Calculated properties

cubic Y2O3 in Ia-3, Al on Y's site next to Zr on Y's site, charge -1, on the Y site with 6 O at 2.25 to 2.33 Å / DFT (r2SCAN) (remark: such values missed their lab check) / initial-state O 1s binding-energy shift from the perfect crystal (one atom 3.6 Å from the defect's centre, the lower in value of 2 sorts there) 0.02 eV / initial-state O 1s binding-energy shift from the perfect crystal (one atom 3.6 Å from the defect's centre, the higher in value of 2 sorts there) 0.17 eV / initial-state O 1s binding-energy shift from the perfect crystal (one atom 3.9 Å from the defect's centre) -0.86 eV / initial-state O 1s binding-energy shift from the perfect crystal (one atom 4.3 Å from the defect's centre) 0.16 eV / initial-state O 1s binding-energy shift from the perfect crystal (one atom 4.7 Å from the defect's centre) -0.33 eV / initial-state O 1s binding-energy shift from the perfect crystal (one atom 6.4 Å from the defect's centre) -0.46 eV
monoclinic zirconium dioxide, C<sub>O</sub>–La<sub>Zr</sub> pair, O site (4 × Zr, 2.15–2.27 Å), q = -1 / DFT (r2SCAN) (remark: such values missed their lab check) / initial-state O 1s binding-energy shift from the perfect crystal (one atom 3.2 Å from the defect's centre) -0.58 eV / initial-state O 1s binding-energy shift from the perfect crystal (one atom 3.3 Å from the defect's centre, the lower in value of 2 sorts there) -0.27 eV / initial-state O 1s binding-energy shift from the perfect crystal (one atom 3.3 Å from the defect's centre, the higher in value of 2 sorts there) -0.16 eV / initial-state O 1s binding-energy shift from the perfect crystal (one atom 3.5 Å from the defect's centre) -0.35 eV / initial-state O 1s binding-energy shift from the perfect crystal (one atom 3.6 Å from the defect's centre) -0.42 eV
monoclinic HfO2 in P21/c, Ca on Hf's site next to N on O's site, charge +3, on the O site with 3 Hf at 2.04 to 2.14 Å / DFT (r2SCAN) (remark: such values missed their lab check) / initial-state O 1s binding-energy shift from the perfect crystal (one atom 1.3 Å from the defect's centre) 3.09 eV / initial-state O 1s binding-energy shift from the perfect crystal (one atom 2.0 Å from the defect's centre) 3.04 eV / initial-state O 1s binding-energy shift from the perfect crystal (one atom 2.5 Å from the defect's centre) 0.11 eV / initial-state O 1s binding-energy shift from the perfect crystal (one atom 2.7 Å from the defect's centre) 0.34 eV / initial-state O 1s binding-energy shift from the perfect crystal (one atom 2.8 Å from the defect's centre, the lower in value of 2 sorts there) 0.53 eV / initial-state O 1s binding-energy shift from the perfect crystal (one atom 2.8 Å from the defect's centre, the higher in value of 2 sorts there) 0.68 eV
corundum (aluminum oxide), Hf<sub>Al</sub>–Mg<sub>Al</sub> pair, q = 0 / DFT (r2SCAN) (remark: such values missed their lab check) / initial-state O 1s binding-energy shift from the perfect crystal (one atom 3.0 Å from the defect's centre) -0.58 eV / initial-state O 1s binding-energy shift from the perfect crystal (one atom 3.1 Å from the defect's centre) 0.17 eV / initial-state O 1s binding-energy shift from the perfect crystal (one atom 3.2 Å from the defect's centre) -0.64 eV / initial-state O 1s binding-energy shift from the perfect crystal (one atom 3.3 Å from the defect's centre) 0.49 eV / initial-state O 1s binding-energy shift from the perfect crystal (one atom 5.2 Å from the defect's centre) -0.21 eV
hexagonal lanthana in P-3m1, Al<sub>La</sub>–F<sub>O</sub> pair, +1 charge state, on the 6-fold coordinated O site (O–La = 2.73 Å) / DFT (r2SCAN) (remark: such values missed their lab check) / initial-state O 1s binding-energy shift from the perfect crystal (mean over 2 atoms 4.3 Å from the defect's centre) 0.04 eV
monoclinic gallium(III) oxide, Hf<sub>Ga</sub>–N<sub>O</sub> pair, defect charge 0, 4-fold O site (O–Ga 1.87–2.07 Å) and 6-fold Ga site (Ga–O 1.94–2.07 Å) / DFT (r2SCAN) (remark: such values missed their lab check) / initial-state O 1s binding-energy shift from the perfect crystal (one atom 3.1 Å from the defect's centre, the higher in value of 2 sorts there) 0.06 eV / initial-state O 1s binding-energy shift from the perfect crystal (mean over 2 atoms 3.8 Å from the defect's centre) -0.15 eV / initial-state O 1s binding-energy shift from the perfect crystal (one atom 4.1 Å from the defect's centre) 0.20 eV
zircon-type ZrSiO<sub>4</sub>, F<sub>O</sub>–V<sub>O</sub> pair, q = +3 / DFT (r2SCAN) (remark: such values missed their lab check) / initial-state O 1s binding-energy shift from the perfect crystal (one atom 1.7 Å from the defect's centre, the lower in value of 2 sorts there) 1.23 eV / initial-state O 1s binding-energy shift from the perfect crystal (one atom 1.7 Å from the defect's centre, the higher in value of 2 sorts there) 1.41 eV / initial-state Si 2p binding-energy shift from the perfect crystal (one atom 1.8 Å from the defect's centre) 1.99 eV / initial-state O 1s binding-energy shift from the perfect crystal (one atom 3.1 Å from the defect's centre) 2.67 eV / initial-state O 1s binding-energy shift from the perfect crystal (one atom 3.2 Å from the defect's centre, the lower in value of 2 sorts there) 0.80 eV / initial-state O 1s binding-energy shift from the perfect crystal (one atom 3.2 Å from the defect's centre, the higher in value of 2 sorts there) 2.56 eV
rhombohedral perovskite LAO, Hf<sub>Al</sub>–H<sub>i</sub> pair, q = 0 / DFT (r2SCAN) (remark: such values missed their lab check) / initial-state O 1s binding-energy shift from the perfect crystal (mean over 2 atoms 1.8 Å from the defect's centre) -0.11 eV / initial-state O 1s binding-energy shift from the perfect crystal (one atom 2.2 Å from the defect's centre) 0.40 eV / initial-state O 1s binding-energy shift from the perfect crystal (one atom 2.3 Å from the defect's centre) 0.39 eV / initial-state O 1s binding-energy shift from the perfect crystal (mean over 2 atoms 2.9 Å from the defect's centre) 0.01 eV / initial-state O 1s binding-energy shift from the perfect crystal (mean over 2 atoms 3.2 Å from the defect's centre) -0.01 eV / initial-state O 1s binding-energy shift from the perfect crystal (mean over 2 atoms 3.5 Å from the defect's centre) -0.01 eV
HfSiO4 in I41/amd, Y on Hf's site next to a vacancy of O, charge +1 / DFT (r2SCAN) (remark: such values missed their lab check) / initial-state O 1s binding-energy shift from the perfect crystal (one atom 4.9 Å from the defect's centre) 0.53 eV / initial-state O 1s binding-energy shift from the perfect crystal (one atom 5.2 Å from the defect's centre) 1.41 eV / initial-state Si 2p binding-energy shift from the perfect crystal (one atom 6.3 Å from the defect's centre) 0.60 eV
wurtzite beryllium oxide in P6<sub>3</sub>mc, Li<sub>Be</sub>–V<sub>O</sub> pair, q = -1 / DFT (r2SCAN) (remark: such values missed their lab check) / initial-state O 1s binding-energy shift from the perfect crystal (one atom 2.2 Å from the defect's centre) -1.51 eV / initial-state O 1s binding-energy shift from the perfect crystal (mean over 2 atoms 2.3 Å from the defect's centre) -1.58 eV / initial-state O 1s binding-energy shift from the perfect crystal (one atom 2.5 Å from the defect's centre) -0.56 eV / initial-state O 1s binding-energy shift from the perfect crystal (mean over 4 atoms 2.8 Å from the defect's centre) -0.56 eV / initial-state O 1s binding-energy shift from the perfect crystal (one atom 3.2 Å from the defect's centre) -0.49 eV
cuprite copper(I) oxide, Zn<sub>Cu</sub>–Zn<sub>Cu</sub> pair, q = 0 / DFT (r2SCAN) (remark: such values missed their lab check) / initial-state O 1s binding-energy shift from the perfect crystal (mean over 4 atoms 2.6 Å from the defect's centre) -0.29 eV
magnesium oxide in Fm-3m, Ga<sub>Mg</sub>–Sc<sub>Mg</sub> pair, q = 0 / DFT (r2SCAN) (remark: such values missed their lab check) / initial-state O 1s binding-energy shift from the perfect crystal (mean over 2 atoms 1.8 Å from the defect's centre) -0.49 eV / initial-state O 1s binding-energy shift from the perfect crystal (mean over 2 atoms 2.6 Å from the defect's centre) 0.54 eV / initial-state O 1s binding-energy shift from the perfect crystal (mean over 2 atoms 2.7 Å from the defect's centre) -0.24 eV / initial-state O 1s binding-energy shift from the perfect crystal (mean over 2 atoms 3.3 Å from the defect's centre) 0.29 eV / initial-state O 1s binding-energy shift from the perfect crystal (mean over 2 atoms 3.4 Å from the defect's centre) 0.16 eV
alpha-quartz GeO2 in P3121, Y on Ge's site next to Y on Ge's site, charge 0 / DFT (r2SCAN) (remark: such values missed their lab check) / initial-state O 1s binding-energy shift from the perfect crystal (one atom 3.4 Å from the defect's centre) 0.07 eV / initial-state O 1s binding-energy shift from the perfect crystal (one atom 3.8 Å from the defect's centre, the lower in value of 2 sorts there) 0.74 eV / initial-state O 1s binding-energy shift from the perfect crystal (one atom 3.8 Å from the defect's centre, the higher in value of 2 sorts there) 1.59 eV / initial-state O 1s binding-energy shift from the perfect crystal (one atom 3.9 Å from the defect's centre, the lower in value of 2 sorts there) -1.70 eV / initial-state O 1s binding-energy shift from the perfect crystal (one atom 3.9 Å from the defect's centre, the higher in value of 2 sorts there) 0.93 eV / initial-state O 1s binding-energy shift from the perfect crystal (one atom 4.1 Å from the defect's centre, the lower in value of 2 sorts there) -1.66 eV
HfZrO4 in Pc, C on O's site next to La on Zr's site, polar orthorhombic phase, Hf and Zr in alternate (001) planes, charge +1, on the O site with 2 Hf at 2.13 to 2.25 Å and 2 Zr at 2.13 to 2.26 Å / DFT (r2SCAN) (remark: such values missed their lab check) / initial-state O 1s binding-energy shift from the perfect crystal (one atom 2.4 Å from the defect's centre, the lower in value of 2 sorts there) -0.07 eV / initial-state O 1s binding-energy shift from the perfect crystal (one atom 2.4 Å from the defect's centre, the higher in value of 2 sorts there) 1.69 eV / initial-state O 1s binding-energy shift from the perfect crystal (one atom 2.5 Å from the defect's centre) 0.12 eV / initial-state O 1s binding-energy shift from the perfect crystal (one atom 2.7 Å from the defect's centre, the 3rd highest in value of 3 sorts there) -0.14 eV / initial-state O 1s binding-energy shift from the perfect crystal (one atom 2.7 Å from the defect's centre, the 2nd highest in value of 3 sorts there) 0.41 eV / initial-state O 1s binding-energy shift from the perfect crystal (one atom 2.7 Å from the defect's centre, the highest in value of 3 sorts there) 1.73 eV
bixbyite indium(III) oxide, Zr<sub>In</sub>–F<sub>i</sub> pair, In site (6 × O, 2.13–2.23 Å), q = 0 / DFT (r2SCAN) (remark: such values missed their lab check) / initial-state O 1s binding-energy shift from the perfect crystal (one atom 2.0 Å from the defect's centre, the lower in value of 2 sorts there) -0.54 eV / initial-state O 1s binding-energy shift from the perfect crystal (one atom 2.0 Å from the defect's centre, the higher in value of 2 sorts there) -0.20 eV / initial-state O 1s binding-energy shift from the perfect crystal (one atom 2.1 Å from the defect's centre) 0.00 eV / initial-state O 1s binding-energy shift from the perfect crystal (one atom 2.5 Å from the defect's centre) 0.00 eV / initial-state O 1s binding-energy shift from the perfect crystal (one atom 3.0 Å from the defect's centre) 0.02 eV / initial-state O 1s binding-energy shift from the perfect crystal (one atom 3.2 Å from the defect's centre, the lower in value of 2 sorts there) -0.06 eV
tetragonal tin monoxide, Y<sub>Sn</sub>–V<sub>Sn</sub> pair, q = -1 / DFT (r2SCAN) (remark: such values missed their lab check) / initial-state O 1s binding-energy shift from the perfect crystal (one atom 3.6 Å from the defect's centre) -0.54 eV / initial-state O 1s binding-energy shift from the perfect crystal (one atom 3.7 Å from the defect's centre) -0.27 eV / initial-state O 1s binding-energy shift from the perfect crystal (one atom 4.2 Å from the defect's centre, the lower in value of 2 sorts there) -0.69 eV / initial-state O 1s binding-energy shift from the perfect crystal (one atom 4.2 Å from the defect's centre, the higher in value of 2 sorts there) -0.23 eV / initial-state O 1s binding-energy shift from the perfect crystal (one atom 4.5 Å from the defect's centre) -0.27 eV / initial-state O 1s binding-energy shift from the perfect crystal (one atom 4.9 Å from the defect's centre) -0.38 eV
anatase titanium dioxide in I4<sub>1</sub>/amd, Al<sub>Ti</sub>–Y<sub>Ti</sub> pair, q = 0 / DFT (r2SCAN) (remark: such values missed their lab check) / initial-state O 1s binding-energy shift from the perfect crystal (one atom 0.8 Å from the defect's centre) 2.22 eV / initial-state O 1s binding-energy shift from the perfect crystal (one atom 2.2 Å from the defect's centre) 2.08 eV / initial-state O 1s binding-energy shift from the perfect crystal (mean over 3 atoms 2.6 Å from the defect's centre) -0.26 eV / initial-state O 1s binding-energy shift from the perfect crystal (mean over 2 atoms 2.9 Å from the defect's centre) -0.24 eV / initial-state O 1s binding-energy shift from the perfect crystal (one atom 3.0 Å from the defect's centre) -0.30 eV / initial-state O 1s binding-energy shift from the perfect crystal (one atom 3.1 Å from the defect's centre) -0.12 eV